Simulation summary

film of SrSb₂O₆ (112̄0) [P3̄1m] on CaF₂ (110) [Fm3̄m]; r2SCAN+rVV10 with HSE06 band edges; VBO (film − the substrate): 1.97 eV; CBO (film − the substrate): -2.67 eV